With r²SCAN, we obtain for a Sc3NiC4(100) slab (No. 71) (film thickness 5.1 Å) a WF of 3.83 eV. Calculations on Se substituting for S (next to 2 Nb and 1 W) in a sheet of NbWS2Te2 (site fraction 1/12) with r2SCAN+SOC (remark: doubtful: the cells may differ in a second way, such as a distortion that only some of them made, so their differences needn't come from the stated change) yield a WF of 5.03 eV. Calculations on a TiWMoAl(110) slab (No. 216) (film thickness 4.4 Å) with GGA-PBEsol yield a WF of 4.58 eV. With vdW-DF2, we obtain for a Zr2Pt2Ga(010) slab (No. 15) (film thickness 8.4 Å) a WF of 4.17 eV. With r²SCAN, we obtain for a Zr3Ti3GeSi2(10-10) slab (No. 189) (film thickness 18.2 Å) a WF of 3.61 eV. With HSE12s, we obtain for a LaNiCu2(001) slab (No. 2) (film thickness 6.0 Å) a WF of 3.92 eV. With HISS, we obtain for an Ag6Al(0001) slab (No. 148) (film thickness 11.6 Å) a WF of 4.53 eV. With GGA-PBEsol, we obtain for a perovskite InCrO3(001) slab (film thickness 10.3 Å) (remark: not the ground state) a WF of 4.43 eV. With HSE, we obtain for a (001) surface slab of Au5Cu4 (~7 Å thick, outermost Au replaced by Li) (remark: doubtful) a WF of 3.31 eV. With GGA-PBEsol, we obtain for the (110) surface of Ti2NbIn (Fm-3m) (6.9 Å film) a WF of 4.41 eV. With GGA-PBEsol, we obtain for the (110) surface of ThIrBi (F-43m) (7.2 Å film) (remark: doubtful) a WF of 3.63 eV. With r²SCAN, we obtain for a Ni2AuIn2(100) slab (No. 127) (film thickness 13.7 Å) a WF of 4.26 eV. With r²SCAN, we obtain for a Zr2Sn(100) slab (No. 62) (film thickness 11.8 Å) a WF of 3.60 eV. With HSE, we obtain for a Sc2Pd3Al(10-10) slab (No. 164) (film thickness 3.9 Å) a WF of 3.64 eV. Calculations on a VAgAl2(110) slab (No. 123) (film thickness 9.7 Å) with r²SCAN yield a WF of 4.43 eV. Calculations on a Cu3Si2(10-11) slab (No. 166) (film thickness 4.6 Å) with HISS yield a WF of 4.38 eV. Calculations on a BaAg2BSe4(100) slab (No. 121) (film thickness 13.6 Å) with r²SCAN yield a WF of 5.27 eV. Calculations on a TiRh2Si(100) slab (No. 139) (film thickness 7.8 Å) with r²SCAN yield a WF of 4.25 eV. Calculations on a (100) surface slab of FeCo2Pt (~7 Å thick) with HSE yield a WF of 4.36 eV. With r²SCAN, we obtain for a (11-20) surface slab of Zr3O (~11 Å thick, outermost Zr replaced by Ti) (remark: doubtful) a WF of 3.26 eV. Calculations on a SrCaAg2(110) slab (No. 123) (film thickness 10.6 Å) with HLE17 yield a WF of 2.81 eV. With GGA-PBEsol, we obtain for a Ti6Ta2Mo(11-20) slab (No. 147) (film thickness 7.8 Å) a WF of 3.65 eV. With GAM, we obtain for a Sc5Rh6Ga(001) slab (No. 71) (film thickness 20.0 Å) a WF of 3.78 eV. With r²SCAN, we obtain for a TiNb3Ga2(010) slab (No. 65) (film thickness 13.0 Å) a WF of 4.34 eV. Calculations on a V3CoNi2Si3(11-20) slab (No. 156) (film thickness 7.4 Å) with r2SCAN+rVV10 yield a WF of 4.26 eV. Calculations on a Ti2CoIn(110) slab (No. 12) (film thickness 9.0 Å) with HSE yield a WF of 3.21 eV. With PBEsol+SOC, we obtain for a CaMn2Bi2(010) slab (No. 11) (film thickness 4.0 Å) (remark: not the ground state) a WF of 4.07 eV. Calculations on the (110) surface of TiTa4Nb5 (P4/mmm) (9.3 Å film) with HSE yield a WF of 4.83 eV. With HSEsol+SOC, we obtain for the (100) surface of BaIrPdIn2 (P4/nmm) (7.0 Å film) a WF of 3.63 eV. Calculations on the (010) surface of Ti2W2C3 (C2/m) (7.6 Å film) with r2SCAN+SOC yield a WF of 3.65 eV. Calculations on a Ta3MnRu2(110) slab (No. 123) (film thickness 6.4 Å) with r2SCAN+rVV10 yield a WF of 4.77 eV. With SCAN+rVV10, we obtain for an Ag4Al3(11-20) slab (No. 160) (film thickness 4.4 Å) a WF of 4.49 eV.